Simulation summary

## thortveitite-type magnesium pyroarsenate (#12)
r2SCAN results
max(⟨m_e*⟩, ⟨m_h*⟩): 2.27 mₑ
⟨m*⟩(heavier carrier)/⟨m*⟩(lighter carrier): 5.28

## NaLi2(CN2)(N3) (#2)
r²SCAN+rVV10 results
formation enthalpy: -0.5 eV/atom

## MgB2C2 (#64)
a calculation of effective masses (r²SCAN on HSE06's structure, without spin-orbit coupling) results
mean hole effective mass m_h*: 0.64 mₑ
DOS effective mass of electrons m_de: 1.25 mₑ
electron effective mass in the lightest direction: 0.30 mₑ
m*_e along the heaviest axis: 1.26 mₑ
interband spacing to the next-higher band at the electron band edge: 0.01 eV
density of states effective mass of holes m_dh: 1.52 mₑ

## B20 PdAl
r2SCAN results
r2SCAN resistivity of a square wire of width 8 nm at 300 K: 38.4 uOhm cm

## KAuSnS4 (#2)
r²SCAN+rVV10 results
density: 3.75 g/cm3
decomposition energy (negative if stable): 94 meV/atom
cohesion energy: 3.46 eV/atom

## La2Cd3Sn3O12 (#2)
DD-r²SCANH with spin-orbit coupling results
theoretical energy band gap: 3.5 eV

## FrLaO2 (#122)
r2SCAN results
ε(0): 11

## BaAg2O2 (#164)
r²SCAN+rVV10 results
density: 7.55 g/cm3
decomposition energy (negative if stable): 310 meV/atom
cohesion energy: 3.88 eV/atom